Computed values

Sn3ZrS6Te2 (space group P3m1) by rVV10 → elastic constant C33 36.51 GPa, elastic constant C44 9.07 GPa, Poisson's ratio (Hill average) 0.299
In5CuY (space group P4/mmm) by HSE06 → elastic constant C33 84.09 GPa, elastic constant C44 17.14 GPa, Poisson's ratio (Hill average) 0.338, longitudinal speed of sound in a polycrystal 3.477 km/s, transverse speed of sound in a polycrystal 1.721 km/s, elastic Debye temperature 201.2 K
PbInTe (space group R-3m) by rVV10 → elastic constant C33 40.19 GPa, elastic constant C44 7.65 GPa, Poisson's ratio (Hill average) 0.353
InZn2AgSe4 (space group I-42m) by PBEsol → elastic constant C33 77.73 GPa, elastic constant C44 28.43 GPa, Poisson's ratio (Hill average) 0.346, longitudinal speed of sound in a polycrystal 3.923 km/s, transverse speed of sound in a polycrystal 1.905 km/s, elastic Debye temperature 218.8 K
Mn8Co (space group I4/mmm) by r2SCAN (remark: not the ground state; doubtful) → elastic constant C33 406.1 GPa, elastic constant C44 190.7 GPa, Poisson's ratio (Hill average) 0.314, longitudinal speed of sound in a polycrystal 7.378 km/s, transverse speed of sound in a polycrystal 3.839 km/s, elastic Debye temperature 586.3 K
NiZnYGe2 (space group I-4m2) by PBEsol → elastic constant C33 198.8 GPa, elastic constant C44 59.44 GPa, Drude plasma energy (mean over directions) 4.018 eV, Drude plasma energy (in the basal plane) 4.290 eV, Drude plasma energy (along c) 3.411 eV, resistivity times mean free path, ρλ (mean over directions) 21.15 10⁻¹⁶ Ω m²
Ga2PdCaGe (space group I4mm) by optB88-vdW → elastic constant C33 108.2 GPa, elastic constant C44 19.96 GPa, Poisson's ratio (Hill average) 0.353, longitudinal speed of sound in a polycrystal 3.885 km/s, transverse speed of sound in a polycrystal 1.850 km/s, elastic Debye temperature 227.5 K
Sr2STe (space group R-3m) by PBEsol → elastic constant C33 69.61 GPa, elastic constant C44 35.85 GPa, Poisson's ratio (Hill average) 0.239, longitudinal speed of sound in a polycrystal 4.212 km/s, transverse speed of sound in a polycrystal 2.465 km/s, elastic Debye temperature 258.6 K
Tl3ClBr2 (space group P-3m1) by PBEsol → elastic constant C33 25.59 GPa, elastic constant C44 14.84 GPa, Poisson's ratio (Hill average) 0.348, longitudinal speed of sound in a polycrystal 2.188 km/s, transverse speed of sound in a polycrystal 1.057 km/s, elastic Debye temperature 109.1 K
GaV4GeC2 (space group P-6m2) by HSE06 → elastic constant C33 323.4 GPa, elastic constant C44 175.9 GPa, Poisson's ratio (Hill average) 0.251, longitudinal speed of sound in a polycrystal 7.493 km/s, transverse speed of sound in a polycrystal 4.321 km/s, elastic Debye temperature 632.3 K
CuZrGe (space group P63/mmc) by HSE06 → elastic constant C33 167.4 GPa, elastic constant C44 97.01 GPa, Poisson's ratio (Hill average) 0.258, longitudinal speed of sound in a polycrystal 5.659 km/s, transverse speed of sound in a polycrystal 3.234 km/s, elastic Debye temperature 422.1 K
hexagonal OsB2 by PBEsol → elastic constant C33 910.4 GPa, elastic constant C44 226.5 GPa, Drude plasma energy (mean over directions) 3.879 eV, Drude plasma energy (in the basal plane) 3.267 eV, Drude plasma energy (along c) 4.879 eV, resistivity times mean free path, ρλ (mean over directions) 14.83 10⁻¹⁶ Ω m²
Ni2ZrGe (space group P63/mmc) by PBEsol → elastic constant C33 287.5 GPa, elastic constant C44 83.02 GPa, Poisson's ratio (Hill average) 0.296, longitudinal speed of sound in a polycrystal 5.929 km/s, transverse speed of sound in a polycrystal 3.190 km/s, elastic Debye temperature 439.7 K
BeO (space group P42/mnm) by PBEsol → elastic constant C33 459.0 GPa, elastic constant C44 128.7 GPa, Poisson's ratio (Hill average) 0.240, longitudinal speed of sound in a polycrystal 11.38 km/s, transverse speed of sound in a polycrystal 6.652 km/s, elastic Debye temperature 1140 K; vs measured: BeO (P63mc): Poisson's ratio = 0.25 (ceramic, rough typical value), longitudinal speed of sound = 11636 m/s (ceramic, 99.5% pure, density 2.86 g/cm3, goniometric acoustic velocity), transverse speed of sound = 7.41 km/s (298 K), Debye temperature = 1173 K
AlInPAs (space group P-4m2) by r2SCAN → elastic constant C33 106.5 GPa, elastic constant C44 50.19 GPa, Poisson's ratio (Hill average) 0.273, Vickers hardness (empirical estimate) 5.881 GPa, longitudinal speed of sound in a polycrystal 5.419 km/s, transverse speed of sound in a polycrystal 3.027 km/s
Li2KP (space group R3m) by PBEsol → elastic constant C33 47.68 GPa, elastic constant C44 2.71 GPa, Poisson's ratio (Hill average) 0.273